Computed values

formula	space group	theory	total magnetic moment per atom [μB/atom]
Ba5Sr4	I4/mmm, #139	r²SCAN	0.08